First-principles data

Within HSE06@PBE, the (100) tetragonal SnSiO4 surface (space group P-42_1m) (4.5 Å thin film) is found to have an ionization potential of 9.3 eV.
the (010) cotunnite-type calcium dihydride surface (space group Pnma) (7.1 Å thin film) was studied in r²SCAN, where its ionization potential equals 4.8 eV.